First-principles data

DFT-PBEsol predicts that a (100)-oriented surface of Al2Sc2La (P4/mbm, no. 127) (film 4.3 angstroms in thickness) has a DOS within ~0.2 eV of EF of 1.720 states/eV per atom.
DFT-HSE06 predicts that ordered Ba0.5Sr0.5Al2S2Se2 (C222, no. 21) (remark: doubtful: it includes the strain energy of another functional's geometry) has an E_mix (ref. BaAl2S2Se2 and SrAl2S2Se2, both Cccm) of 1.897 meV atom⁻¹.
DFT-PBEsol predicts that a (11-20)-oriented surface of V2CGe (R3m, no. 160) (film 7.4 angstroms in thickness) has a magnetization M of 0.14 μB per atom.
HISS predicts that a (100)-oriented surface of ordered AlP0.6Sb0.4 (Imm2, no. 44) (film 4.1 angstroms in thickness) has an electron affinity χ of 3.49 eV.